1. one S atom on free-standing monolayer h-BN with a divacancy: RPBE-D3(0) on r2SCAN+rVV10 geometries (remark: barely checked against measurements) energy released on binding the free atom at its most stable site 5.89 eV, energy relative to an adatom on the pristine sheet (at its deepest site) -5.17 eV
2. formation of the SH⁻ fragment ion from gas-phase P(SH)<sub>2</sub>⁻ by neutral loss of P(SH): ωB97M-V//ωB97X-D3(BJ) (remark: not checked against measurements; a ground state's spin is unsure) energy change on dissociation at 0 K 2.25 eV
3. bare W(110) following oxygen adsorption, 21.2 × 10¹⁴ cm⁻² O added, 0.85 nm² supercell: r2SCAN+rVV10 (remark: a rebuilt layer, which a real surface needn't reach; this coverage is unstable against its neighbours, or a lower structure was missed) Q<sub>Bader</sub> (mean) of added O bound to 3 W -1.10 e, d_O-W (avg.), added O bound to 3 W 2.037 Å
4. aqueous-phase reaction Ti(OH)<sub>4</sub>(H<sub>2</sub>O)<sub>2</sub> → TiO(OH)<sub>3</sub>⁻ + 2 H<sub>2</sub>O + H⁺: r2SCAN-D4/SMD//B3LYP-D4 with 12 explicit outer waters (remark: the same calculation in ωB97M-V/SMD missed its lab check; the method's mean absolute error on like measurements is 2.6 log units) pK_a at 25 °C 3.5
5. Σ13 (31-40)[0001] symmetric tilt grain boundary in hcp Os: LAK + Landauer transport (remark: the same calculation in r2SCAN missed its lab check) resistance–area product (RA) 1.19 fΩ m², electron reflection coefficient R (mean) 56.7 %, Landauer conductance divided by cross-sectional area 0.4788 ×10¹⁵ S/m²
6. the aqueous cleavage of the Si-Si bond of SiH2(OH)-Si(OH)3 (a cluster model of silicon) by HF, 3 further explicit waters, etchant at 1 mol/L, associative path: ωB97M-V/C-PCM//B3LYP-D4 (remark: this method missed its lab check) Gibbs free energy of activation ΔG‡ at 25 °C for the greatest climb from the reactants or any previously reached minimum (whether or not on the path) 84.5 kJ mol⁻¹, log10(k<sub>Eyring</sub>/s⁻¹) per bond at 25 °C with 1 mol/L etchant -2.0
7. C in an interstitial site at the (101) twin boundary of MnP-structured NiSi, area per solute atom of 1.01 nm²: r2SCAN (remark: not checked against measurements) lowest segregation energy relative to an interstitial site in bulk NiSi (negative = favored) -1.35 eV
8. gaseous Mg(C13H25N2)2 (C13H25N2 has SMILES CC(=CC(C)=NC(C)(C)C)[N-]C(C)(C)C), from the crystal with space group P21/c, 4 formula units per primitive cell: rev-vdW-DF2 permanent electric dipole moment (μ) 0.02 D, average length of the Mg–N bonds 2.088 Å
9. single germanium solute atom on a substitutional site 1.4 Å below the (100) surface of molybdenum: rev-vdW-DF2 (remark: run without spin, though it may be magnetic) h_Ge above the clean-surface top atomic plane -1.45 Å, Ge off-centering distance 0.22 Å, nearest Ge–Mo separation 2.52 Å, partial charge on Ge from Bader analysis -0.42 e, maximum relaxation distance of any host atom 0.40 Å
10. gas-phase OH⁺ formation via e⁻ + TeO<sub>2</sub>(OH)<sub>2</sub> → TeO<sub>2</sub>(OH) + OH⁺ + 2e⁻: CCSD(T)//ωB97X-D3(BJ) (remark: not checked against measurements) thermochemical threshold E<sub>th</sub>(0 K) 15.93 eV
11. P at the symmetric tilt GB in hcp Ru with boundary plane (11-24) and tilt axis [1-100], interstitial solute, areal density 1.55 nm⁻²: PBEsol + Landauer transport (remark: the same calculation in r2SCAN missed its lab check on pure metals' clean boundaries; may not be converged) solute contribution to the specific grain boundary resistance -0.070 fΩ m², resistance–area product (RA) 0.671 fΩ m², electron reflection coefficient R (mean) 54.1 %, Landauer conductance divided by cross-sectional area 0.8055 ×10¹⁵ S/m²
12. amorphous indium gallium zinc oxide with an atomic ratio of In:Ga:Zn = 4:2:3, O atom (bonded to 2 In and 1 Ga; 3.73 Å from the defect) at an O vacancy holding one H (charge -1; as H on metal; the missing O was bonded to 3 In; nearest metals In at 1.4 Å, In at 2.1 Å, In at 2.3 Å, Zn at 2.9 Å and Zn at 3.3 Å): r2SCAN (remark: not checked against measurements; a learned potential made the glass; it may ionize in a larger cell; metals trap two of the electrons, and in HSE06 such forms are almost never as stable as charge +1; without the cell's charged background, about 0.2 eV higher per unit of positive charge; with the core hole its sign may differ) ΔE<sub>B</sub>(O 1s, initial state) with respect to the pristine-film O average -0.36 eV, initial-state oxygen 1s core-electron binding energy minus that of the same atom without the defect -0.34 eV
13. splitting of chemisorbed AlBrCl₂ into adsorbed AlCl₂ and a bromine adatom on Al-terminated Al₃Ta(110): r2SCAN+rVV10//rev-vdW-DF2 (remark: this method puts whole depositions too far uphill) ΔE of reaction with adsorbates at infinite separation 0.48 eV
14. solute H at the Mo(110)/bcc-Ta(110) CSL heterointerface, most stable site, one solute atom per 0.63 nm², matched at 9:8 surface cells, rotated by 19.5°, Ta strained by 1.1% and 1.1%: r2SCAN (remark: an idealized interface, with no sites tried inside the Ta; an atom of the conductor has entered the other material) shortest H–Ta interatomic distance involving the solute 1.88 Å, Bader charge on the H solute atom -0.69 e, V<sub>Voronoi</sub> of the H solute 10.0 Å3
15. interstitial H near the a-SiO<sub>2</sub>/a-InGaZnO<sub>4</sub> interface in structure model 2, d = 4.0 Å from interface 2 into a-SiO<sub>2</sub>, bonding: 1 O (q = +1), 1 Si (q = -1): TASK (remark: one site in one model; shallow levels aren't counted; its depth differs with its charge) stable charge q between the valence and conduction band edges of a-InGaZnO<sub>4</sub> 1 e
16. one Ru atom on free-standing graphene with a divacancy whose 4 rim atoms each carry one H: RPBE on r2SCAN+rVV10 geometries (remark: not checked against measurements; a trap on the path costs more to leave; leaving the opening costs more) through-plane migration barrier across the sheet from the landing site 0.08 eV